Calculated properties

1. polar orthorhombic Hf0.5Zr0.5O2 (space group 29) with a cation-site Ti fraction of 12.5%, (001) film at -2% biaxial strain, one quasi-random Hf14Zr14Ti4O64 cell, uniform polarization reversal with the polar and spacer layers swapping roles: r2SCAN+rVV10 (remark: not checked against measurements) switching barrier 71.2 meV per formula unit, energy of the reversed state relative to the start, with the dopants left in place 0.5 meV per formula unit, spontaneous polarization (half the charge switched along c) 62.7 μC/cm²
2. Cu segregant at the N-terminated Ir(111)/WC-type TaN(0001) coincidence interface, one solute atom per 1.02 nm², matched at 16:13 surface cells, rotated by 13.9°, TaN strained by 2.7% and 2.7%: r²SCAN (remark: this method missed its lab check; an idealized interface, with no sites tried inside the TaN; the fracture surfaces are metastable) Rice-Wang change in the work of separation per solute atom (negative if embrittling) (solute on the Ir fracture surface) -1.13 eV, change in the work of separation per area (solute on the Ir fracture surface) -0.18 J/m²
3. bilayer of GaSe-type GaInS2 (S-Ga-In-S from the bottom) on ZrS2 sliding from AbC AbbA to AbC BccB stacking, sites lettered from the bottom, anions in capitals, strained to a common lattice: r2SCAN+rVV10 (remark: not checked against measurements) interlayer binding energy (in AbC AbbA stacking) 16.12 meV/Å², sliding barrier (out of AbC AbbA stacking) 20.84 meV per unit cell, sliding barrier per area (out of AbC AbbA stacking) 1.764 meV/Å², sliding barrier (out of AbC BccB stacking) 8.89 meV per unit cell
4. initially bare Mo(100), then modified (added F: 10.1 per nm²), recoil ejection of F from the surface, kick along the outward normal to the F atom, which has 2 F-Mo bonds to the surface and is outermost, 0.79 nm² cell at 0 K: r2SCAN+rVV10 on r2SCAN geometries (remark: the same calculation in r2SCAN missed its lab check on differences between elements' cohesive energies) frozen-atom removal energy (to take neutral F far away with every atom frozen) 5.56 eV
5. the aqueous cleavage of the Y-O bond of YCl2(H2O)-OY(OH)2(H2O) (a cluster model of Y2O3) by H3PO4, 3 further explicit waters, etchant at 1 mol/L, an alternative to the lowest path found, a path on which the metal first binds the new group: r2SCAN-D4/SMD//B3LYP-D4 (remark: this method missed its lab check; the metal has fewer neighbors than in many solids, so may react far more easily than its film; the metal may hold too few waters; ωB97M-V's barriers on metals are below measured ones; forms with a further bridge, which can be much lower, were left out) Gibbs energy barrier at 25 °C (largest rise from the reactants or any minimum reached first) 42.2 kJ/mol
6. bare α-Al2O3(1-102), etch step CH3Cl(g) → CH3 (on 1 O) + Cl (on 1 Al) (CH3Cl breaking its C-Cl bond), 1.22 nm² cell: r2SCAN+rVV10 (remark: not checked against measurements) adsorption energy before reaction (negative if bound) -0.81 eV, reaction energy (from the separated reactants to the product) -1.20 eV
7. the gas-phase dissociative ionization e⁻ + PMe2(NiPr2) → PMe(NiPr2) + CH3⁺ + 2 e⁻: PBE0-D3(BJ)//ωB97X-D3(BJ) (remark: not checked against measurements) thermochemical threshold energy at 0 K 12.91 eV
8. amorphous HfO2 with 6.7 F per nm², Ru atom (bonded to 10 C) of intact adsorbed Ru(EtCp)2, coverage 0.84 per nm²: HSE06 ΔSCF on r2SCAN+rVV10 geometries (remark: not checked against measurements; one small patch, and a learned potential made the glass; the surface is metastable, as it has a lower form; less sure for a transition metal in a compound) core-level Ru 3d5/2 binding-energy shift (relative to Ru bonded to 10 C in gaseous Ru(EtCp)2) 0.22 eV
9. Ge–Ge bond-breaking reaction between water and GeH(GeH3)(OH)-GeH3 (a cluster representing germanium) under aqueous conditions with NH3 as the assisting species, 3 further explicit waters, etchant at 1 mol/L, associative path: ωB97M-V/SMD//B3LYP-D4 (remark: this method missed its lab check; in ωB97M-V/SMD it lies below a neighboring minimum, so is no barrier from that side) Gibbs energy of the first transition state relative to the separated reactants (Ge-O forms and H transfer, 25 °C) 53.6 kJ/mol
10. a shorted capacitor of polar (Pca21) Hf0.5Zr0.5O2 (001) between N-ended TiN(111) electrodes, 4 cation planes thick, ordered alloy, rock-salt TiN strained to fit the film, abrupt single-domain model, polarization counted from cubic fluorite, polarity named as it started, at the interface that the polarization points toward: r2SCAN+rVV10 (remark: not checked against measurements; the film didn't stay uniform, so its phase and any polarization are only the starting ones; an electrode reconstructed; the film reconstructed here) areal density of contacts from the film's Hf to the electrode's Ti 11.4 per nm², shortest length of contacts from the film's Hf to the electrode's Ti 3.20 Å, mean length of contacts from the film's Hf to the electrode's Ti 3.52 Å
11. amorphous In-Zn-O with In:Zn = 5:1, O atom (bonded to 4 In; 3.65 Å from the defect) at interstitial H (charge +1; as a hydroxyl; nearest metals Zn at 2.5 Å, In at 2.6 Å, In at 2.6 Å, In at 3.0 Å and Zn at 3.2 Å): HSE06 on r2SCAN geometries (remark: such values missed their lab check; a learned potential made the glass; the sign means little, as η is near 1) quadrupole coupling C_Q of ¹⁷O -1.36 MHz
12. Mo at the coincidence boundary between Cu (111) and hexagonal wurtzite AlN (000-1) terminated by N, one solute atom per 0.72 nm², matched at 13:9 surface cells, rotated by 13.9°, AlN strained by -2.2% and -2.2%: r²SCAN (remark: not checked against measurements; an idealized interface, with no sites tried inside the AlN; the cell's two interfaces act on each other across the thin layer; the fracture surfaces are metastable; the conductor would break within itself first) free-surface segregation energy from a substitutional site in bulk Cu (negative if bound) (solute on the Cu fracture surface) -0.41 eV
13. hydrogen-passivated Si(100)-2×1 surface with one hydrogen atom on each dimer atom, etch step (*Si)2(*SiH)Si• + CF4(g) → (*Si)2(*SiH)SiF + CF3(g) (the dangling bond taking F from CF4), 1.18 nm² cell: r2SCAN+rVV10 (remark: this method missed its lab check on barriers; semilocal DFT tends to lower or remove radicals' barriers) activation barrier (from the adsorbed state) 1.31 eV, transition-state energy (relative to the separated reactants) 1.13 eV, reverse barrier (from the adsorbed products) 1.57 eV, overall barrier (largest rise from any state to a later one, desorption included) 1.31 eV
14. InAs in F-43m, under a constant hydrostatic tension of 2 GPa, in shear on (111) along [11-2], other stresses relaxed, stress and strain counted from the hydrostatic state: r²SCAN true shear stress (at 1.4% shear strain) 0.31 GPa, true shear stress (at 3.5% shear strain) 0.75 GPa, true shear stress (at 7% shear strain) 1.41 GPa, true shear stress (at 10.5% shear strain) 1.99 GPa, true shear stress (at 14% shear strain) 2.48 GPa, true shear stress (at 17.5% shear strain) 2.90 GPa
15. third transition state for Si–N bond cleavage by aqueous H3PO4 in the silicon nitride cluster model SiF3-NHSi(OH)3, 3 further explicit waters, etchant at 1 mol/L, associative path; at this point: Si-O forms: ωB97M-V/SMD//B3LYP-D4 Si-N Wiberg bond order (bond to the leaving group) 0.47, intrinsic atomic orbital charge on the central Si 2.01 e, intrinsic atomic orbital charge on the leaving N -0.97 e, Si-O Wiberg bond order (forming bond) 0.04
16. reaction SiH3CH3* → CH3* + SiH3* on Si-terminated CoSi2(111) precovered with 0.7 iPr-dad per nm², 1.49 nm² cell, iPr-dad: 1,4-diisopropyl-1,4-diazabutadiene: RPBE//rev-vdW-DF2 (remark: the clean surface's cell may differ in width) energy of the transition state less that on the clean surface, both relative to the gas 0.27 eV
17. the aqueous cleavage of the Si-O bond of Si(OH)2F-OSi(OH)3 (a cluster model of SiO2) by acid hydrolysis with H3O⁺, 1 further explicit water, etchant at 1 mol/L, associative path: DLPNO-CCSD(T)/CBS//B3LYP-D4 plus ωB97M-V/SMD solvation (remark: this method missed its lab check; with so few waters the separated reactants lie too high, so the etchant seems too reactive) Gibbs energy of the reactant complex relative to the separated reactants (25 °C) 28.2 kJ/mol, Gibbs energy of the first transition state relative to the separated reactants (Si-O forms, 25 °C) 64.7 kJ/mol, Gibbs energy of the first intermediate relative to the separated reactants (adduct, 25 °C) 63.6 kJ/mol, Gibbs energy of the second transition state relative to the separated reactants (H transfer, 25 °C) 93.4 kJ/mol, Gibbs energy of the second intermediate relative to the separated reactants (adduct, 25 °C) 92.0 kJ/mol, Gibbs energy of the third transition state relative to the separated reactants (H transfer, 25 °C) 95.2 kJ/mol
18. a-In–Ga–Zn–O with cation ratio In:Ga:Zn = 3:1:1, O atom (bonded to 2 In, 1 Ga and 1 Zn at 1.85 to 2.21 Å), defect-free, quenched sample 7: r²SCAN (remark: such values missed their lab check; a learned potential made the glass; the sign means little, as η is near 1) quadrupole coupling C_Q of ¹⁷O 1.96 MHz, field-gradient asymmetry η 0.91
19. regular As-As bond with added H and OH near the interface of Al2O3 on As-terminated In0.5Ga0.5As(001), 1.2 Å into the In0.5Ga0.5As from interface 1, the upper As-terminated (001) face of In0.5Ga0.5As against Al2O3: HISS (remark: one site in one model; a lower structure may be missing; includes a wider rearrangement of the stack; not checked against measurements) passivation reaction energy (negative if exothermic) exchanging atoms with H2 molecules and O2 molecules (Fermi level at mid-gap of In0.5Ga0.5As) -4.22 eV, passivation reaction energy (negative if exothermic) from H2O (Fermi level at mid-gap of In0.5Ga0.5As) -1.47 eV
20. AlP (F-43m) with Zn on 6.25% of the Al sites (1.5×10²¹ cm⁻³), periodic array of neutral dopants, at the undoped r2SCAN lattice, no spin-orbit coupling: TASK on r2SCAN geometries (remark: the same calculation in HSE06 missed its lab check) optical effective mass of the holes 0.655 m_e, unscreened plasma energy 1.79 eV
21. splitting of the silicon model compound Si(SiH3)(OH)2-SiH3 at the Si-Si bond by the F⁻ anion in water, no further explicit waters, etchant at 1 mol/L, associative path: r2SCAN-D4/SMD//B3LYP-D4 (remark: this method missed its lab check; with so few waters the barrier may be far off) Gibbs energy barrier at 25 °C (largest rise from the reactants or any minimum reached first) 21.7 kJ/mol, log10 of the Eyring rate per bond in s⁻¹ (25 °C, 1 mol/L of etchant) 9.0
22. beta-SiC, silver substitutional on silicon, 3C polytype, charge -2, spin 1/2, about C3v symmetry, nucleus: C with 3 Si at 1.83 to 1.84 Å and 1 Ag at 2.16 Å, with the most spin: r2SCAN on HSE06 geometries net spin on the atom (in its Voronoi cell) 0.393 electrons
23. the reaction SiH3N(CH3)2* → SiH2N(CH3)2* + H* on Si-terminated PtSi(011) (axes b < a < c) precovered with 3.8 CH3 per nm², 1.58 nm² cell: harmonic transition-state theory on RPBE//rev-vdW-DF2 (remark: may be too fast, as any rise to the separated fragments isn't counted; the reactant is unbound in this method, so this means little) log10 of the forward rate constant in s⁻¹ (200 °C) 7.4, log10 of the forward rate constant in s⁻¹ (300 °C) 8.2, log10 of the forward rate constant in s⁻¹ (400 °C) 8.8
24. cubic C in Fd-3m, no. 227, substitutional manganese, charge -1: r2SCAN + T-matrix (remark: not checked against measurements) lowest resonant phonon-scattering frequency (sharp or broad, from the scattering phase shifts) 9.0 THz
25. bare GaN(10-10) surface, reaction NH3 → NH2* + H* (dissociative adsorption), 0.99 nm² cell: transition-state theory on rev-vdW-DF2//r2SCAN+rVV10 (remark: r2SCAN+rVV10 missed its lab check on barriers) log10 of the rate constant of crossing the barrier in s⁻¹ (from the adsorbed state, 100 °C) 11.9, log10 of the rate constant of crossing the barrier in s⁻¹ (from the adsorbed state, 200 °C) 12.1
26. amorphous In-Ga-Zn oxide (In:Ga:Zn = 1:3:6), O atom (bonded to 1 In and 3 Zn; 2.61 Å from the defect) at an O vacancy (charge 0; the missing O was bonded to 1 Ga and 3 Zn; nearest metals Zn at 1.4 Å, Ga at 1.6 Å, Zn at 2.4 Å, Zn at 2.6 Å and Zn at 3.3 Å): LAK on r2SCAN geometries (remark: such values missed their lab check; a learned potential made the glass; includes a lasting rearrangement of the glass) quadrupole coupling C_Q of ¹⁷O 2.36 MHz
27. amorphous Ga-Zn oxide (Ga:Zn = 1:5), O atom (neighbours Ga at 1.84 Å (which has 4 O), Zn at 1.93 Å (4 O), Zn at 1.96 Å (4 O); 3.05 Å from the defect) at an O vacancy holding one H (charge +1; as H on metal; the missing O was bonded to 4 Zn; nearest metals Zn at 1.9 Å, Zn at 2.0 Å, Zn at 2.0 Å, Zn at 2.4 Å and Zn at 3.1 Å): r2SCAN ΔSCF (remark: not checked against measurements; a learned potential made the glass; without the cell's charged background, about 0.2 eV higher per unit of positive charge) core-level O 1s binding-energy shift (relative to its element's mean in the defect-free film) -0.03 eV
28. clean (111) surface of iridium, Hf atom (bonded to 4 N, and to 2 Ir of the surface) of intact adsorbed Hf(NEtMe)4, coverage 0.63 per nm²: r2SCAN on r2SCAN+rVV10 geometries Bader charge of Hf (ground state) 2.28 e, Bader charge of Hf (with the core hole, counting its charge) 2.17 e, adsorbate's gain of Bader electrons with the core hole (which overstates the charge transfer) 0.84
29. single Mg adatom on a MoSe2 monolayer: transition-state theory on HSE06//r2SCAN+rVV10 with r2SCAN+rVV10's prefactor (remark: the same calculation in r2SCAN+rVV10 missed its lab check on barriers; only a scale, as the barrier is under 3 kT) rate per path of hopping in the easiest direction (25 °C) 9e+11 s⁻¹, rate per path of hopping in the easiest direction (100 °C) 1.2e+12 s⁻¹, rate per path of hopping in the easiest direction (250 °C) 1.7e+12 s⁻¹, rate per path of hopping in the easiest direction (400 °C) 2.1e+12 s⁻¹
30. cod* -> cyclo[CCH2CH2CHCHCH2CH2CH]* + H* on rhodium (100), cod: 1,5-cyclooctadiene: r2SCAN+rVV10//rev-vdW-DF2 (remark: not checked against measurements) reaction energy (each species adsorbed separately) -0.52 eV
31. amorphous In-Ga-O with In:Ga = 3:1, O atom (neighbours In at 2.10 Å (which has 5 O), In at 2.14 Å (5 O), In at 2.18 Å (5 O); 2.86 Å from the defect) at an O vacancy (charge +2; the missing O was bonded to 4 In; nearest metals In at 2.2 Å, In at 2.4 Å, In at 2.7 Å, In at 2.7 Å and In at 3.3 Å): LAK ΔSCF on r2SCAN geometries (remark: not checked against measurements; a learned potential made the glass; includes a lasting rearrangement of the glass; without the cell's charged background, about 0.2 eV higher per unit of positive charge) core-level O 1s binding-energy shift (relative to its element's mean in the defect-free film) -0.54 eV
32. AlN (wurtzite), Zr content 6.25% of cation sites, compensating cation vacancies 2.08% of cation sites, (0001) film at +3% biaxial strain, one quasi-random Al44Zr3N48 cell, uniform polarization reversal through the layered hexagonal structure: HSE06 on r2SCAN+rVV10 geometries (remark: not checked against measurements) switching barrier 140.1 meV per formula unit